First-principles data

Formula  Space group  System  Theory  Remark  Energy of formation [eV]
ScAgTe2  P2/m  neutral Sc vacancy (site 1 of 2), 32-atom cell, from the pure elements  DFT-PBEsol  -  3.6
SrSnGeO$_5$  No. 15  neutral O self-interstitial, relative to the pure elements, supercell of 32 atoms  MACE-MPA-0 (machine-learned potential)  -  1.8
CdZn$_7$SeTe$_7$  No. 1  neutral Te-on-Zn antisite (site 6 of 7), relative to the pure elements, supercell of 32 atoms  PET-OMat-S (machine-learned potential)  -  2.6
Ta$_3$NbP$_4$  No. 44  neutral vacancy on the P sublattice (next to 1 Nb and 5 Ta), relative to the pure elements, supercell of 32 atoms  DFT-PBEsol  -  4.5
Sr$_5$InGa$_5$  No. 187  neutral He at an interstitial site, relative to the pure elements, supercell of 33 atoms  DFT-HSE06  doubtful: it includes the strain energy of another functional's geometry  1.4
CrPd$_{14}$Te  No. 123  neutral vacancy on the Pd sublattice (site 1 of 5), relative to the pure elements, supercell of 32 atoms  DFT-PBEsol  -  1.5
Sc8Se3S4  C2/m  neutral Se interstitial, 30-atom cell, from the pure elements  r²SCAN+SOC  doubtful: it includes the strain energy of another functional's geometry  -3.8
NiAu$_3$  No. 123  neutral C at an interstitial site, 32-atom cell, Au-rich growth conditions  PET-MAD-S 1.6 (machine-learned potential)  -  1.0
In$_6$Ga$_2$P$_3$As$_5$  No. 1  neutral vacancy on the In sublattice (site 5 of 6), relative to the pure elements, supercell of 32 atoms  DFT-PBEsol  -  3.4
La$_3$CuN$_3$  No. 123  neutral vacancy on the La sublattice (6-fold site), relative to the pure elements, supercell of 28 atoms  DFT-r2SCAN  -  4.9
TaCuGaAl  No. 47  neutral Cu-on-Ta antisite, relative to the pure elements, supercell of 32 atoms  r²SCAN+SOC  doubtful: it includes the strain energy of another functional's geometry  1.3
Y$_4$AsPSe$_2$  No. 10  neutral vacancy on the Y sublattice (next to 1 As, 2 P and 3 Se), relative to the pure elements, supercell of 32 atoms  DFT (LDA)  doubtful: it includes the strain energy of another functional's geometry  3.4
Mg$_3$Y$_3$CuGe$_2$  No. 189  neutral vacancy on the Y sublattice, relative to the pure elements, supercell of 27 atoms  r²SCAN+D3(BJ)-ATM  -  3.3
La$_2$Pt$_4$ZnGa$_3$  No. 115  neutral vacancy on the Pt sublattice (site 2 of 3), relative to the pure elements, supercell of 30 atoms  DFT-PBEsol  -  1.9
MgRhPdGa  F-43m  neutral Rh vacancy, 32-atom cell, from the pure elements  r²SCAN+D3(BJ)  -  1.3
Au$_3$Ag$_2$In$_3$  No. 12  neutral Au-on-In antisite (next to 3 Ag, 5 Au and 2 In), relative to the pure elements, supercell of 24 atoms  OFR2  doubtful: it includes the strain energy of another functional's geometry  0.4
KFeSSe  No. 3  neutral vacancy on the Fe sublattice (site 2 of 2), relative to the pure elements, supercell of 48 atoms  MACE-MPA-0 (machine-learned potential)  -  1.6
La$_2$Pt$_3$NiIn$_2$  No. 156  neutral In-on-Ni antisite, relative to the pure elements, supercell of 32 atoms  PET-OMat-S (machine-learned potential)  -  0.1
Nb$_4$WCr$_3$N$_4$  No. 38  neutral vacancy on the Nb sublattice (site 2 of 3), relative to the pure elements, supercell of 24 atoms  BEEF-vdW  doubtful: it includes the strain energy of another functional's geometry  2.9
ZnNbF$_6$  No. 149  neutral H at an interstitial site, relative to the pure elements, supercell of 24 atoms  r²SCAN+D3(BJ)  -  0.3
ZrMoN$_2$  No. 187  neutral vacancy on the N sublattice (next to 2 Mo and 3 Zr), relative to the pure elements, supercell of 32 atoms  DFT-HSE06  doubtful: it includes the strain energy of another functional's geometry  1.9
Mo$_4$S$_7$Te  No. 8  neutral vacancy on the Mo sublattice (site 2 of 4), relative to the pure elements, supercell of 24 atoms  HSE06+D3(BJ)  doubtful: it includes the strain energy of another functional's geometry  6.0
InGa5Al2Sb8  P1  neutral Sb vacancy (site 1 of 8), 32-atom cell, from the pure elements  DFT-HSE06  doubtful: it includes the strain energy of another functional's geometry  3.1
RbMg4Sb3  P4/mmm  neutral Rb vacancy, 32-atom cell, from the pure elements  PBEsol+D3(BJ)  doubtful: it includes the strain energy of another functional's geometry  3.1